First-principles data

According to HSE06, ytterbium phosphate (YbPO4) (I41/amd, tetragonal) (remark: in its own antiferromagnetic order) has a magnetic moment of 0.00 μB/atom.
At the HSE06 level, a Ca-for-La substitution next to a Ca-for-La substitution in rhombohedral LAO shows an association energy (Fermi energy at mid-gap, > 0 is attractive) of -0.16 eV and an association energy (Fermi energy at the conduction band edge, > 0 is attractive) of -0.16 eV.
According to r2SCAN, the 193Ir Mössbauer effect in Zr2Ir2Sn (P4/mbm, tetragonal) has a ΔEQ(Ir) of 2.74 mm/s, a Vzz at the Ir nucleus of 15.4 ×10²¹ V/m² and an Ir-site field-gradient asymmetry parameter of 0.99.
According to r2SCAN+rVV10, the 197Au Mössbauer effect in RbPuAu2Sb2 (P-3m1, trigonal) has a ΔEQ(Au) of 3.95 mm/s, a Vzz at the Au nucleus of 37.2 ×10²¹ V/m² and an Au-site field-gradient asymmetry parameter of 0.02.